Simulation summary

## gaseous CaS, name: calcium monosulfide
CCSD(T)//ωB97X-D3(BJ) results
remark: not checked against measurements
ionization energy without geometry relaxation: 6.89 eV
adiabatic ionisation energy: 6.67 eV
EA (vertical): 1.30 eV
EA_ad: 1.42 eV
negative-ion vertical detachment energy: 1.41 eV

## free pair of neutral platinum and lead atoms, minimum-energy electronic state among those found
scalar-relativistic r2SCAN results
highest occupied molecular orbital (HOMO) energy at r = 1.6 Å: -4.43 eV
highest occupied molecular orbital (HOMO) energy at r = 1.8 Å: -5.10 eV
highest occupied molecular orbital (HOMO) energy at r = 2 Å: -5.35 eV
highest occupied molecular orbital (HOMO) energy at r = 2.2 Å: -5.21 eV

## beta-Si3N4 (P63/m), B on Si's site next to P on Si's site, in its lowest form at each charge
hybrid DFT (HSE06) results
remark: the pair may not be bound; not checked against measurements
trace of the relaxation volume tensor for q = -2, EF at the VBM: -4.8 Å^3
relaxation volume at charge -2, Fermi level at the bottom of the conduction band: -9.2 Å^3
rate of change of the formation energy with equibiaxial tensile strain in (001), charge -2, Fermi level at the top of the valence band: 16 meV/%
rate of change of the formation energy with uniaxial-stress tensile strain along [100], q = -2, Fermi energy at the valence band edge, lowest value over orientations: -22 meV/%
max. dE_f/dε over orientations (uniaxial stress ∥ [100], tensile ε > 0, q = -2, EF = E_VBM): 26 meV/%

## α-quartz silica (P3221), pair made of oxygen-site nitrogen and silicon-site phosphorus (N_O–P_Si), charge +1, spin 1/2, about C1 symmetry, nucleus: O with 2 Si at 1.60 to 1.62 Å, 2.69 Å from the atom with the most spin
hybrid DFT (HSE06) results
isotropic part of the ¹⁷O hyperfine tensor: -2.12 MHz
anisotropic ¹⁷O hyperfine coupling constant b (A∥ = a + 2b): -6.96 MHz
oxygen-17 quadrupole coupling constant (QCC): -5.37 MHz
quadrupole asymmetry parameter: 0.37
site spin magnetisation (Voronoi-cell integration): 0.036 electrons
s-projected spin magnetization within the atom's PAW sphere: 0.001 electrons

## Ge (Fd-3m), coherent twin boundary on (111)
DFT (r2SCAN) results
remark: not checked against measurements
planar fault energy: 35.4 mJ/m²
unrelaxed fault energy: 37.4 mJ/m²

## monoclinic hafnium oxide (P21/c), oxygen-site sulfur (S_O), charge +3, spin 1/2, on the O site with 3 Hf at a mean 2.08 Å, about C1 symmetry, nucleus: S with 2 O at 1.70 to 1.98 Å and 3 Hf at 2.49 to 2.84 Å, part of the defect and with the most spin
DD-PBE0 on HSE06 geometries results
remark: this charge is never the stable one
site spin magnetisation (Voronoi-cell integration): 0.494 electrons

## amorphous InGaZnO_x (In/Ga/Zn molar ratio 1/1/4), O atom (bonded to 2 In and 1 Zn; 3.79 Å from the defect) at interstitial H (charge -1; as a hydroxyl; nearest metals Zn at 2.5 Å, Zn at 2.6 Å, In at 2.7 Å, In at 2.8 Å and Zn at 2.9 Å)
LAK on r2SCAN geometries results
remark: such values missed their lab check; a learned potential made the glass; it may ionize in a larger cell; metals trap two of the electrons, and in HSE06 such forms are almost never as stable as charge +1
¹⁷O quadrupolar coupling constant C_Q: 4.66 MHz

## amorphous Al2O3 surface bearing 7.2 OH groups per nm², reaction iPrOH → OiPr* + H* (by O-H scission; iPrOH = isopropanol), 1.11 nm² slab cell, gas phase at 10 Pa
transition-state theory on rev-vdW-DF2//r2SCAN+rVV10 results
remark: this method missed its lab check on sticking probabilities; one patch of a glass that a learned potential made; the slab has a lower form; with estimated vibrations
decadic logarithm of the rate coefficient in s⁻¹ for reaction out of the adsorbed state at 250 °C: 7.9

## the gas-phase dissociation GeH3(NEtMe)⁺ → GeH3⁺ + NEtMe
ωB97M-V//ωB97X-D3(BJ) results
remark: not checked against measurements
dissociation energy at 0 K: 3.23 eV

## Ru (0001), bare, reaction Ru(EtCp)(NC4H4) → C11H12NRu* + H* (by C-H scission; Ru(EtCp)(NC4H4) = (ethylcyclopentadienyl)(pyrrolyl)ruthenium) at a full inhibitor layer of butanethiol (bound by BuSH → C4H9S* + ½ H2; 5.7 per nm²), less one molecule per cell,, 1.57 nm² periodic slab model
rev-vdW-DF2//r2SCAN+rVV10 results
remark: not checked against measurements
ΔEr for forming the adsorbed products from the non-interacting reactants: 0.00 eV

## InGaZnO4 (amorphous), O atom (neighbours Zn at 1.97 Å (which has 3 O), Ga at 1.98 Å (5 O), Ga at 2.02 Å (5 O), In at 2.07 Å (5 O); 2.6 Å from the defect) at an O vacancy (charge +1; the missing O was bonded to 3 In and 1 Zn; nearest metals Zn at 1.8 Å, In at 2.2 Å, In at 2.4 Å, In at 2.5 Å and Zn at 3.0 Å)
LAK on r2SCAN geometries results
remark: not checked against measurements; a learned potential made the glass; this form is never the stable one in HSE06
¹⁷O Fermi contact term: -50.3 MHz
¹⁷O hyperfine coupling Axx (smallest-magnitude principal value): -42.4 MHz
¹⁷O hyperfine principal value (intermediate in magnitude): -42.6 MHz
largest-magnitude principal value of the ¹⁷O hyperfine tensor: -65.9 MHz

## the gas-phase dissociation SnO → Sn + O
B2GP-PLYP-D3(BJ)//ωB97X-D3(BJ) results
remark: not checked against measurements; an atom's spin-orbit lowering may be too small
bond dissociation energy (BDE) at 0 K: 5.51 eV

## the aqueous cleavage of the Si-Si bond of SiH(SiH3)2-SiH3 (a cluster model of silicon) by HF with HCl, 3 further explicit waters, etchant at 1 mol/L, its parts already together, direct path with no adduct
B3LYP-D4/C-PCM results
remark: this method missed its lab check
free energy difference at 25 °C between the two points that fix the ωB97M-V barrier (upper minus lower): 148.3 kJ mol⁻¹

## amorphous SiOCN network in which 11% of the atoms are hydrogen (simulation cell Si40O40N18C10H14), one N2 molecule, lowest-energy solute site in one amorphous cell, centred 2.93 Å from the nearest atom of the solute-free host, minimum solute–host separation r(N–H) = 2.34 Å
PBE0-D3(BJ) on r2SCAN+rVV10 geometries results
remark: not checked against measurements; the glass is a bond-switching model; for the intact gas, which may also react with the glass
incorporation energy relative to the isolated gas species (negative if bound): -0.33 eV

## HF-mediated Si–N bond cleavage in the Si(NH2)3-N(SiH3)2 cluster model of SiN_x in water, 3 added explicit waters, c(etchant) = 1 mol/L, along the associative path
ωB97M-V/SMD//B3LYP-D4 results
remark: this method missed its lab check; probably overstates the barrier, as another protonated group would leave first; ωB97M-V's Si-N barriers are far below those from measured etch rates
ΔG‡ at 25 °C (maximum rise in G from the reactants or any prior on- or off-path minimum): 74.5 kJ mol⁻¹
per-bond log10 TST rate (rate in s⁻¹) for 1 M etchant at T = 25 °C: -0.3

## W(110) with 3.5 O per nm² on its terrace, etch step *WO + *O → WO2(g) (the W is an adatom, and takes O from the terrace), 1.13 nm² cell
r2SCAN+rVV10 results
remark: not checked against measurements
net reaction energy after product desorption: 6.39 eV
surface reaction energy before product desorption: 0.22 eV
ΔE_des of the gaseous product: 6.18 eV
E_rxn to the adsorbed product (lowest-energy configuration found): -0.49 eV
energy cost of releasing the gaseous product from its lowest adsorbed form found: 6.89 eV

## polar orthorhombic (Pca21) ZrO2 with Sc on 6.25% of the cation sites and Nb on 6.25% of the cation sites, unstressed, one Zr28Sc2Nb2O64 SQS, uniform polarization inversion, polar → tetragonal → reversed polar
DFT (LDA) results
remark: the same calculation in r2SCAN+rVV10 missed its lab check; real films switch at far lower fields
Ec (intrinsic, max. path slope, forward): 10.6 MV/cm
homogeneous-switching coercive field from the path's steepest slope, backward: 10.9 MV/cm

## InAs (P63mc), inversion domain boundary of the type IDB* on (11-20), repeated every 30 Å
HSE06 on r2SCAN geometries results
remark: not checked against measurements; a shift away from the gap comes only from the repetition
computed bandgap narrowing: -0.036 eV
ΔEv relative to the perfect crystal: -0.011 eV
E_CBM − E_CBM(perfect crystal): 0.025 eV

## amorphous InGaZnO_x (In/Ga/Zn molar ratio 2/1/2), O atom (neighbours Ga at 1.87 Å (which has 4 O), Ga at 1.88 Å (4 O), Zn at 2.16 Å (5 O); 1.51 Å from the defect) at an O vacancy (charge +2; the missing O was bonded to 2 In, 1 Ga and 1 Zn; nearest metals Zn at 1.9 Å, Ga at 2.0 Å, In at 2.4 Å, In at 2.6 Å and Ga at 3.3 Å), convolved with a 1 eV broadening function, energies calibrated on the observed peak of ZnO
LAK with a full core hole on r2SCAN geometries results
remark: such values missed their lab check; a learned potential made the glass
photon energy at which the O K-edge absorption cross section first reaches 0.25 Mb: 531.98 eV
O K-edge XAS centroid (528–548 eV): 538.36 eV
X-ray absorption peak energy Ep (O K edge, 1st of 3 peaks): 534.5 eV
position of the 2nd of 3 oxygen K-edge absorption peaks: 539.4 eV
hν at O K-edge XAS peak 3 of 3: 541.1 eV

## amorphous In-Ga-Zn oxide (In:Ga:Zn = 3:1:2), O atom (bonded to 3 In and 1 Zn at 2.00 to 2.19 Å), defect-free, quenched sample 3
r2SCAN with semicore states results
remark: such values missed their lab check; a learned potential made the glass
¹⁷O quadrupolar coupling constant C_Q: -1.58 MHz

## Si(100)-(2×1), with one F on each dimer atom, N atom (bonded to 2 H and N, and to Si of the surface) of intact adsorbed N2H4, coverage 0.85 per nm²
HSE06 ΔSCF on r2SCAN+rVV10 geometries results
remark: not checked against measurements
N 1s core-level shift with respect to N bound to 2 H and another N in gaseous N2H4: 1.31 eV

## amorphous InGaZnO_x (In/Ga/Zn molar ratio 1/1/2), Ga atom (neighbours O at 1.81, 1.83 and 1.84 Å; H at 1.65 Å; nearest metal Zn at 2.91 Å; 1.65 Å from the defect) at an O vacancy holding one H (charge -1; as H on metal; the missing O was bonded to 1 In, 1 Ga and 2 Zn; nearest metals Zn at 2.0 Å, Ga at 2.0 Å, In at 2.1 Å, Zn at 2.3 Å and Zn at 3.4 Å)
LAK ΔSCF on r2SCAN geometries results
remark: not checked against measurements; a learned potential made the glass; it may ionize in a larger cell; metals trap two of the electrons, and in HSE06 such forms are almost never as stable as charge +1; without the cell's charged background, about 0.2 eV higher per unit of positive charge
XPS chemical shift ΔEb of the Ga 2p level relative to its mean in the defect-free film: -0.20 eV

## CH3O on a C54 TiSi2(131) surface terminated by both Si and Ti atoms (indexed with a < b < c)
rev-vdW-DF2 results
remark: this method missed its lab check
formation energy taking CH4(g), H2O(g) and H2(g) as reference states: -0.66 eV

## wurtzite AlN with Zn on 12.5% of the cation sites and compensating vacancies on 4.17% of the N sites, stress-free, one quasi-random Al42Zn6N46 cell
DFT (r2SCAN) results
static dielectric tensor component ε11 = ε22 at constant strain (3 ∥ c): 7.96
c-axis static dielectric constant, strain-clamped: 9.58